Calculated properties

Within r2SCAN meta-GGA, an O atom (neighbours Ga at 1.82 Å (which has 4 O), Ga at 1.91 Å (5 O), Ga at 1.93 Å (5 O); 2.64 Å from the defect) at an O vacancy (charge +2; the missing O was bonded to 3 Ga; nearest metals Ga at 2.6 Å, Ga at 2.8 Å, Ga at 2.8 Å, Ga at 3.0 Å and Ga at 3.2 Å) in amorphous-phase Ga2O3 (remark: not checked against measurements; a learned potential made the glass; without the cell's charged background, about 0.2 eV higher per unit of positive charge; with the core hole its sign may differ) is found to have an O 1s BE shift (initial state only) vs. mean O BE of the defect-free film of 0.38 eV and a defect-induced initial-state shift in the O 1s binding energy of the same atom of 0.39 eV.

the gas-phase reaction CoCp(CO)2 + Si(OH)4 → Co(OSi(OH)3)(CO)2 + CpH (second reactant: a molecular model of a silanol, in a model with no Si-H; surface modeled: silica) was studied in ωB97M-V//ωB97X-D3(BJ) (remark: not checked against measurements; the saddle lies below the separated products), where its enthalpy of activation at 298 K (triplet pathway, from separated reactants) equals 77.9 kJ mol⁻¹.

the gas-phase dissociative ionization e⁻ + RhCp(NCMe) → RhCp⁺ + MeCN + 2 e⁻ (NCMe: acetonitrile) was studied in ωB97M-V//ωB97X-D3(BJ) (remark: not checked against measurements), where its 0 K thermochemical threshold energy equals 7.54 eV.

the gas-phase dissociative ionization e⁻ + PH(iPr) → P(iPr) + H⁺ + 2 e⁻ was studied in PBE0-D3(BJ)//ωB97X-D3(BJ) (remark: not checked against measurements), where its 0 K thermochemical threshold energy equals 16.78 eV.

Within ωB97M-V/SMD//B3LYP-D4 with 12 explicit outer waters and a learned potential's vibrations, the aqueous conversion of [Fe(OH)3(H2O)]⁻ (tetrahedral, quintet) to [Fe(OH)3(H2O)2]⁻ (trigonal bipyramidal, quintet) (equation balanced using liquid H2O) (remark: not checked against measurements; unsure by about 10 kJ/mol) is found to have a standard Gibbs free energy change at 25 °C of 7.0 kJ mol⁻¹.

Within DFT (PBEsol), Cr on a lattice site (Cr(Nb)) in cubic niobium metal (Im-3m) (remark: it's magnetic in only some functionals) is found to have a μ_Cr of the defect atom (local, > 0 if aligned with the cell moment) of 0.00 μB.

Within HSE06 hybrid DFT, a Ga substitutional on Si (Ga(Si)) in quartz (silicon dioxide) (P3_221) (charge +1, spin 1, about C1 symmetry, nucleus: O with 2 Si at 1.59 to 1.64 Å, 2.48 Å from the atom with the most spin) (remark: HSE06, which gave the structure, may spread the hole too far) is found to have a smallest-magnitude principal value of the ¹⁷O hyperfine tensor of 8.16 MHz, a ¹⁷O A-tensor eigenvalue of intermediate magnitude of 8.31 MHz, a ¹⁷O A-tensor eigenvalue of largest magnitude of -26.3 MHz and a core-polarization contribution to the ¹⁷O isotropic hyperfine coupling constant of 9.56 MHz.

Within optB88-vdW//r2SCAN+rVV10, the reaction N-H* + BuCCH → N-(BuCCH·H)* (BuCCH = 1-hexyne) on amorphous Si3N4 with 4.3×10¹⁴ cm⁻² NH2 and 4.3×10¹⁴ cm⁻² NH (cell footprint 1.16 nm²) (remark: r2SCAN+rVV10 missed its lab check on barriers; its edge-sharing tetrahedra may be unusually reactive; one patch of a glass that a learned potential made; the slab has a lower form) is found to have an activation energy from the adsorbed state of 1.72 eV and a transition-state energy relative to the separated reactants of 0.84 eV.

the binding of HPO4²⁻ to [Zn(H2O)6]²⁺ yielding [Zn(HPO4)(H2O)5] + H2O in aqueous solution (ligand, in any protonation state: phosphate) was studied in LC-ωPBE-D3(BJ)/SMD//B3LYP-D4 with no outer waters (remark: the same calculation in ωB97M-V/SMD missed its lab check; the method's mean absolute error on like measurements is 8.8 log units), where its log10 of the complex formation constant at 25 °C equals 13.0.

A Ga atom (bonded to 4 O; 3.16 Å from the defect) at interstitial H (charge +1; as a hydroxyl; nearest metals Ga at 2.4 Å, Zn at 2.5 Å, Ga at 3.2 Å, In at 3.3 Å and In at 3.6 Å) in amorphous indium gallium zinc oxide with an atomic ratio of In:Ga:Zn = 1:1:2 was studied in r2SCAN meta-GGA (remark: not checked against measurements; a learned potential made the glass; without the cell's charged background, about 0.2 eV higher per unit of positive charge; with the core hole its sign may differ), where its Ga 1s BE shift (initial state only) vs. mean Ga BE of the defect-free film equals 0.49 eV and its defect-induced initial-state shift in the Ga 1s binding energy of the same atom equals 0.00 eV.

Rh(CH2CHCH2)(CO)2/Rh(111) was studied in detailed balance with unit sticking on rev-vdW-DF2 (remark: this method missed its lab check on binding energies), where its desorption rate constant at 200 °C, log10(k/s⁻¹) equals -15.7, its desorption rate constant at 300 °C, log10(k/s⁻¹) equals -9.8 and its desorption rate constant at 400 °C, log10(k/s⁻¹) equals -5.7.

an isolated system of one neutral helium atom and one neutral thallium atom (for the lowest-energy unrestricted determinant found) was studied in scalar-relativistic r2SCAN, where its number of unpaired electrons (n_α − n_β) at r = 0.35 Å equals 3, its number of unpaired electrons (n_α − n_β) at r = 0.4 Å equals 3, its number of unpaired electrons (n_α − n_β) at r = 0.45 Å equals 3, its number of unpaired electrons (n_α − n_β) at r = 0.5 Å equals 3, its number of unpaired electrons (n_α − n_β) at r = 0.6 Å equals 3 and its number of unpaired electrons (n_α − n_β) at r = 0.7 Å equals 1.

Cu in place of one Ni atom 3.4 Å below the ferromagnetic Ni(100) surface was studied in r2SCAN+rVV10 on rescaled rev-vdW-DF2 geometries (remark: the same calculation in rev-vdW-DF2 missed its lab check on pure metals), where its substitution energy of Cu for Ni relative to solid Cu and ferromagnetic bulk Ni equals 0.21 eV and its impurity segregation energy, E(this site) − E(same site type 5.2 Å deep) equals 0.01 eV.

the gas-phase dissociative ionization e⁻ + Hf(OMe)4(CO) → Hf(OMe)3(CO) + OCH3⁺ (rearranged) + 2 e⁻ was studied in PBE0-D3(BJ)//ωB97X-D3(BJ) (remark: not checked against measurements), where its 0 K thermochemical threshold energy equals 11.46 eV.

Within CCSD(T)//ωB97X-D3(BJ), the gas-phase ion-pair formation e⁻ + SiMeF → SiF⁺ + CH3⁻ + e⁻ (remark: not checked against measurements) is found to have a 0 K thermochemical threshold energy of 10.51 eV.

Within HSE06 ΔSCF on r2SCAN geometries, a Ga atom (with a share of the trapped electrons; neighbours O at 1.84, 1.85 and 1.89 Å; nearest metal Ga at 2.87 Å; 1.67 Å from the defect) at an O vacancy (charge 0; the missing O was bonded to 2 Ga and 1 Zn; nearest metals Ga at 1.6 Å, Ga at 1.7 Å, Zn at 1.8 Å, Ga at 3.7 Å and Zn at 3.9 Å) in amorphous In-Ga-Zn oxide (In:Ga:Zn = 1:3:2) (remark: not checked against measurements; a learned potential made the glass) is found to have a core-electron binding energy shift ΔCEBE of Ga 2p from the Ga mean in the defect-free film of -0.31 eV.